Simulation summary

Calculations on the reaction C5H7O2* + H2 → Hacac + H* at a full inhibitor layer of acetylacetone (enol) (bound by Hacac + NH2* → C5H7O2* + NH3; 3.4 per nm²) on amorphous Si3N4 with 4.3 NH2 and 4.3 NH per nm² (1.16 nm² cell, gas at 10 Pa) with transition-state theory on optB88-vdW//r2SCAN+rVV10 (remark: r2SCAN+rVV10 missed its lab check on layers' densities and losses; a higher saddle may lie on the way; its edge-sharing tetrahedra may be unusually reactive; one patch of a glass that a learned potential made; the loss may only thin the layer; the slab has a lower form) yield a log10 of the net rate per site in s⁻¹, ignoring competing reactions (150 °C) of -21.4, a log10 of the net rate per site in s⁻¹, ignoring competing reactions (250 °C) of -16.8, a log10 of the net rate per site in s⁻¹, ignoring competing reactions (350 °C) of -13.7 and a log10 of the net rate per site in s⁻¹, ignoring competing reactions (450 °C) of -11.4.
Calculations on the reaction [C2H3O2]* + Ta(NMe2)5 → NMe2* + [C2H3O2]Ta(NMe2)4* (Ta(NMe2)5 = pentakis(dimethylamido)tantalum) at a full inhibitor layer of acetic acid (bound by AcOH → C2H3O2* + ½ H2; 7.6 per nm²), less one molecule per cell, on clean (0001) facet of Ru (at a gas pressure of 10 Pa, in a 1.57 nm² simulation cell) with transition-state theory on rev-vdW-DF2//r2SCAN+rVV10 (remark: not checked against measurements; from a constrained structure, not a true saddle; the final products' energy is unknown; with estimated vibrations) yield a log10 of the net rate per site in s⁻¹, ignoring competing reactions (150 °C) of -43.1, a log10 of the net rate per site in s⁻¹, ignoring competing reactions (250 °C) of -36.2 and a log10 of the net rate per site in s⁻¹, ignoring competing reactions (350 °C) of -31.4.
Calculations on the reaction O-H* + Ru(C6H6)(chd) → O-Ru(C6H6)(chd·H)* (Ru(C6H6)(chd) = (benzene)(1,3-cyclohexadiene)ruthenium) on Cu2O(100) with bridging OH at an areal density of 5.6/nm², standing in for copper's native oxide (at a gas pressure of 10 Pa, in a 1.43 nm² simulation cell) with transition-state theory on optB88-vdW//r2SCAN+rVV10 (remark: r2SCAN+rVV10 missed its lab check on sticking probabilities; a lower path may exist; the product can fall back, so it assumes a further step that takes 1 s; with estimated vibrations) yield a log10 of the net rate per site in s⁻¹, ignoring competing reactions (150 °C) of -11.1, a log10 of the net rate per site in s⁻¹, ignoring competing reactions (250 °C) of -11.5, a log10 of the net rate per site in s⁻¹, ignoring competing reactions (350 °C) of -11.8 and a log10 of the net rate per site in s⁻¹, ignoring competing reactions (450 °C) of -12.0.
With transition-state theory on optB88-vdW//r2SCAN+rVV10, we obtain for the reaction [C4H9S]* + InMe3 → Me* + [C4H9S]InMe2 (InMe3 = trimethylindium) at a full inhibitor layer of butanethiol (bound by BuSH → C4H9S* + ½ H2; 5.9 per nm²) on bare Mo(110) (1.54 nm² cell, gas at 10 Pa) (remark: not checked against measurements; from a constrained structure, not a true saddle; other bonds change too; the top may be a constrained point on the way into the layer; with estimated vibrations) a log10 of the net rate per site in s⁻¹, ignoring competing reactions (150 °C) of -33.7, a log10 of the net rate per site in s⁻¹, ignoring competing reactions (250 °C) of -27.3 and a log10 of the net rate per site in s⁻¹, ignoring competing reactions (350 °C) of -22.9.